Computed values

When an O atom (bonded to 1 In and 2 Ga; 2.70 Å from the defect) at an O vacancy holding one H (charge -1; as H on metal; the missing O was bonded to 1 In, 1 Ga and 1 Zn; nearest metals Zn at 1.6 Å, Ga at 2.1 Å, In at 2.7 Å, In at 3.6 Å and In at 3.7 Å) in InGaZnO4 (amorphous, low density, 5.24 g/cm³) is calculated with LAK on r2SCAN geometries (remark: such values missed their lab check; a learned potential made the glass; metals trap two of the electrons, and in HSE06 such forms are almost never as stable as charge +1; includes a lasting rearrangement of the glass), the C_Q (e²qQ/h) of ¹⁷O is 5.45 MHz.

When MoCl5 adsorbed on a full inhibitor layer of ethanol (bound by EtOH + OH* → C2H5O* + H2O; 3.4 per nm²) on a-SiO2 with an OH site density of 4.1 sites/nm² (lateral cell area: 1.45 nm²) is calculated with transition-state theory on r2SCAN+rVV10 (remark: not checked against measurements; one patch of a glass that a learned potential made; the slab has a lower form; with estimated vibrations), the Arrhenius activation energy for molecular desorption (400 °C) is 0.48 eV, the log10 of the prefactor of molecular desorption in s⁻¹ at 400 °C is 16.5, the log10 of the molecular desorption rate constant in s⁻¹ at 250 °C is 11.9 and the log10 of the molecular desorption rate constant in s⁻¹ at 400 °C is 13.0.